First-principles data

Within CCSD(T)//ωB97X-D3(BJ), the gas-phase ligand exchange IrCl3 + Si2H6 → IrHCl2 + SiH3SiH2Cl (remark: not checked against measurements; strong spin-orbit coupling is left out; its basis overbinds saddles with such heavy atoms, so the barrier is probably too low) is found to have an activation enthalpy at 298 K (from separated reactants, triplet path) of -98.7 kJ/mol. Within r2SCAN, N-site H (H_{N}) in β-N4Si3 (2c (on the threefold axis) N site, charge +2) (remark: rough, as a distortion around the defect is nearly unstable) is found to have a stretching force constant between H and Si (the nearest Si) of -0.2 eV/Å², a stretching force constant between H and Si (the 2nd nearest Si) of -0.8 eV/Å² and a stretching force constant between H and Si (the 3rd nearest Si) of -0.7 eV/Å². A Sn atom (in Cl3H2HfO3Sn; bonded to 3 O, and to 2 O of the surface) of the adsorbed product of the step Sn-O-H* + HfCl4 → Sn-O-HfCl3* + HCl (earlier: SnCl4 binds at O-H and loses Cl as HCl, then H2O replaces the grafted group's Cl with OH, releasing HCl (three times)) on α-cristobalite SiO2(101) with 4.9 Q³ silanols/nm² (coverage 0.61 per nm²) was studied in PBEsol ΔSCF on r2SCAN+rVV10 geometries (remark: not checked against measurements; the product may have lower forms), where its core-level Sn 3d5/2 binding-energy shift (relative to Sn bonded to 4 Cl in gaseous SnCl4) equals -1.20 eV. Within rev-vdW-DF2, F in place of one Ti atom 4.2 Å below the Al-terminated γ-TiAl(110) surface (indices of the four-atom cell, F relaxes off the site) is found to have a height of F above the clean surface's top atoms of -3.47 Å, a displacement of F from the lattice site of 1.07 Å, a distance from F to the nearest Al of 1.94 Å, a distance from F to the nearest Ti of 2.18 Å, a Bader charge of F of -0.95 e and a largest displacement of a host atom of 0.14 Å. Within detailed balance with unit sticking on optB88-vdW//rev-vdW-DF2, MoBr3* on Si-terminated t-MoSi2(112) (remark: the same calculation in rev-vdW-DF2 missed its lab check on binding energies) is found to have a log10 of the desorption rate constant in s⁻¹ (200 °C) of -33.6, a log10 of the desorption rate constant in s⁻¹ (300 °C) of -24.5 and a log10 of the desorption rate constant in s⁻¹ (400 °C) of -18.2. a 3-layer stack of BN in Ab Bc Ca stacking (sites lettered from the bottom, anions in capitals) was studied in rev-vdW-DF2 (remark: not checked against measurements), where its lattice constant (fixed at the lone layer's) equals 2.509 Å, its interlayer binding energy (per interface) equals 20.81 meV/Å², its electrostatic potential step (vacuum above minus below) equals 274.0 mV and its out-of-plane 2D polarization (positive upward) equals 2.426 pC/m. An O atom (bonded to 3 In at 2.03 to 2.09 Å) in amorphous 5:1:6 indium-gallium-zinc oxide (defect-free, quenched sample 4) was studied in LAK on r2SCAN geometries (remark: such values missed their lab check; a learned potential made the glass), where its quadrupole coupling C_Q of ¹⁷O equals 3.16 MHz. An O atom (bonded to 1 In and 2 Ga; 3.00 Å from the defect) at an O vacancy (charge 0; the missing O was bonded to 2 Ga and 1 Zn; nearest metals Ga at 1.6 Å, Ga at 1.7 Å, Zn at 2.6 Å, Ga at 3.3 Å and Zn at 3.5 Å) in amorphous InGaZnO4 of low density (5.24 g/cm³) was studied in r2SCAN (remark: not checked against measurements; a learned potential made the glass; with the core hole its sign may differ), where its initial-state O 1s binding-energy shift (relative to its element's mean in the defect-free film) equals 0.30 eV and its initial-state O 1s binding-energy shift (relative to the same atom without the defect) equals 0.06 eV. Within detailed balance with unit sticking on optB88-vdW//rev-vdW-DF2, CH3CH(CH3)CH2CH(CH3)CH3 adsorbed on Ru(10-15) (remark: the same calculation in rev-vdW-DF2 missed its lab check on binding energies) is found to have a log10 of the desorption rate constant in s⁻¹ (200 °C) of 5.3, a log10 of the desorption rate constant in s⁻¹ (300 °C) of 7.3 and a log10 of the desorption rate constant in s⁻¹ (400 °C) of 8.7. the gas-phase dissociative ionization e⁻ + AuMe2(PMe3) → AuMe(PMe3)⁺ + CH3 + 2 e⁻ was studied in B2GP-PLYP-D3(BJ)//ωB97X-D3(BJ) (remark: not checked against measurements), where its thermochemical threshold energy at 0 K equals 7.89 eV. the surface reaction Al(CH3CH(CH2)CH3)2(ads) + IrF6(ads) → Al(CH3CH(CH2)CH3)2F(ads) + IrF5(ads) on Al/Ir-terminated IrAl(110) was studied in optB88-vdW//rev-vdW-DF2 (remark: this method puts whole depositions too far uphill; the surface itself rearranges; a bond is so stretched that an adsorbate may be little more than its pieces), where its reaction energy (each species adsorbed separately) equals -2.76 eV. Within rev-vdW-DF2, the Co(CO)3(NO) + O → Co(CO)2(NO) + CO2 reaction with all species adsorbed on Co(0001) (remark: this method missed its lab check; a ligand is bound by another atom than usual; only an estimate, as no saddle converged) is found to have an activation barrier from the separately adsorbed reactants of 1.63 eV. Within HSE06-D3(BJ)//r2SCAN+rVV10, the reaction MoO2Cl2 → MoOCl* + O* + Cl* (in which further bonds part too, opening one of the surface's Si-Si bonds, with one of its O inserted into a bond of the surface) on Si(100)-(2×1), with one Cl on each dimer atom (1.18 nm² cell) (remark: r2SCAN+rVV10 missed its lab check on barriers; a lower path may exist; a structure isn't fully relaxed; its electronic state is in doubt; other bonds change too; the saddle may be that of another motion) is found to have an activation barrier (from the adsorbed state) of 1.06 eV, a transition-state energy (relative to the separated reactants) of 0.65 eV and a largest barrier from a minimum on the path itself of 1.56 eV. an isolated pair of neutral Cu and Rh atoms (lowest electronic state found, relative to the separate atoms) was studied in scalar-relativistic ωB97M-V (remark: not checked against measurements), where its interaction energy (2.2 Å apart) equals -1.866 eV. gaseous AlMe2(NMe3)⁺ (singlet, cation of: dimethyl(trimethylamine)aluminium) was studied in ωB97X-D3(BJ), where its Hirshfeld charge on the Al atom equals 0.66 e, its Hirshfeld charge on each methyl ligand equals -0.10 e and its Hirshfeld charge on the trimethylamine ligand equals 0.53 e. Within DLPNO-CCSD(T)/CBS//B3LYP-D4 plus ωB97M-V/SMD solvation, the aqueous cleavage of the Si-Cl bond of SiCl2(OH)-Cl by acid hydrolysis with H3O⁺ (3 further explicit waters, etchant at 1 mol/L, associative path) (remark: this method missed its lab check; the change with temperature is unreliable; probably too high, as the hydronium must stay beside the bond) is found to have a log10 of the Eyring rate per bond in s⁻¹ (80 °C, 1 mol/L of etchant) of -0.4 and a log10 of the Eyring rate per bond in s⁻¹ (160 °C, 1 mol/L of etchant) of 0.1. Within r2SCAN on r2SCAN+rVV10 geometries, a Ru atom (in C8H10O2Ru; bonded to 6 C, and to W of the surface) of the adsorbed product of the step Ru(dmbd)(CO)3 → Ru(dmbd)(CO)2* + CO* (dmbd = 2,3-dimethylbutadiene) on clean W(110) surface (coverage 0.88 per nm²) (remark: the product may have lower forms) is found to have a Bader charge of Ru (ground state) of 0.43 e, a Bader charge of Ru (with the core hole, counting its charge) of 0.07 e and an adsorbate's gain of Bader electrons with the core hole (which overstates the charge transfer) of 0.98. Within scalar-relativistic Hartree-Fock, a neutral La atom interacting with a neutral Pt atom in vacuum (lowest electronic state found, classical scattering by the repulsive part of the potential, by centre-of-mass energy) (remark: not checked against measurements) is found to have a momentum-transfer cross section (at 100 eV) of 5.61 Å², a momentum-transfer cross section (at 300 eV) of 3.82 Å², a momentum-transfer cross section (at 1000 eV) of 2.28 Å² and a momentum-transfer cross section (at 3000 eV) of 1.29 Å². Within a collision-limit estimate on r2SCAN-D4//PBE0-D3(BJ), the gas-phase reaction Mo(vinyl)F5 → MoF5 + vinyl (remark: not checked against measurements) is found to have a log10 of an upper bound on the high-pressure rate constant in s⁻¹ (200 °C) of 2.8, a log10 of an upper bound on the high-pressure rate constant in s⁻¹ (300 °C) of 5.8 and a log10 of an upper bound on the high-pressure rate constant in s⁻¹ (400 °C) of 7.8. CH3CH* → CH2CH* + H* on the N-terminated ε-TaN(10-11) surface was studied in optB88-vdW//rev-vdW-DF2 (remark: not checked against measurements), where its reaction energy (each species adsorbed separately) equals -0.66 eV. Within r2SCAN, Cl segregated to the Σ11 (113)[1-10] symmetric tilt GB in face-centred cubic Rh (1.19 solute atoms per nm²) (remark: this method missed its lab check) is found to have a segregation energy from its most stable site in bulk Rh (negative if bound) (most stable site) of -0.82 eV. the gas-phase dissociative ionization e⁻ + tBuF → CH3CFCH3 + CH3⁺ + 2 e⁻ (parent molecule: tert-butyl fluoride) was studied in ωB97M-V//ωB97X-D3(BJ), where its thermochemical threshold energy at 0 K equals 13.56 eV. Within RPBE//rev-vdW-DF2, the carbon-depositing step CHCC(C)CHCHC* → CHCCCHCHC* + C* on the (211) face of iridium (remark: a much lower path may exist) is found to have an activation barrier from the adsorbed reactant of 1.89 eV. CH3CCHCCH2* → CH2CCHCCH2* + H* on Al/Rh-terminated RhAl(110) was studied in rev-vdW-DF2 (remark: this method missed its lab check), where its activation barrier from the adsorbed reactant equals 0.40 eV. the asymmetric 26.5° grain boundary (7 -12 4)/(-13 -6 2) (Σ19) in CsCl-type RuAl was studied in r2SCAN, where its radius of the largest interstitial hole, to the nearest nucleus equals 2.07 Å. Within DD-r2SCAN, a N interstitial defect (N_{i}) in β-Ga2O3 (net spin 0 μB at charge +3 and 1 μB at charge +2, in a metastable form at charge +3) (remark: the same atoms are lower as another defect) is found to have a mass-weighted displacement ΔQ between the charge states (+3/+2) of 2.93 amu^½ Å and a largest displacement of an atom between the charge states (+3/+2) of 0.18 Å. Within B2GP-PLYP-D3(BJ)//ωB97X-D3(BJ), the gas-phase dissociative ionization e⁻ + OSiMe3 → Si(O)Me2⁺ + CH3 + 2 e⁻ (parent molecule: trimethylsiloxyl radical) (remark: not checked against measurements) is found to have a thermochemical threshold energy at 0 K of 10.43 eV. Within DD-RSH-CAM, Ge-site Ga (Ga_{Ge}) in zincblende GeSi (remark: this method missed its lab check) is found to have a highest stable charge of 0.00 e and a lowest stable charge of -1 e. the splitting of an adsorbed C2H4 molecule into 2 CH2 adspecies on Ni(111) was studied in r2SCAN+rVV10//rev-vdW-DF2 (remark: not checked against measurements), where its reaction energy (each species adsorbed separately) equals 0.50 eV. atomic molybdenum adsorbed as a layer on Si-terminated Mo3Si(110) (1.35 nm² cell) was studied in rev-vdW-DF2 (remark: not checked against measurements; lies above a mixture of thinner and denser layers in rev-vdW-DF2), where its mean formation energy per adsorbate (14.8 per nm², against Mo(s)) equals 0.47 eV. Within ωB97M-V//ωB97X-D3(BJ), the gas-phase dissociation BBr3(SMe2)⁻ (in loosely held pieces) → BBr2(SMe2) + Br⁻ (remark: not checked against measurements) is found to have a dissociation energy at 0 K of 1.67 eV. Within r2SCAN+rVV10, a short-circuited Ru(0001)/ZrO2(111)/Ru(0001) capacitor with a polar Pca2_1 film (6 cation planes thick, hcp Ru strained to fit the film, abrupt single-domain model, polarization counted from cubic fluorite, polarized from bottom to top, with one O vacancy in the outermost layer at the top interface, one per 46 Å², neutral cell, planes counted from the interface that the polarization points away from) (remark: not checked against measurements) is found to have a mean cation Bader charge in cation plane 1 of 2.58 e, a mean cation Bader charge in cation plane 2 of 2.68 e, a mean cation Bader charge in cation plane 3 of 2.68 e, a mean cation Bader charge in cation plane 4 of 2.68 e, a mean cation Bader charge in cation plane 5 of 2.68 e and a mean cation Bader charge in cation plane 6 of 2.43 e.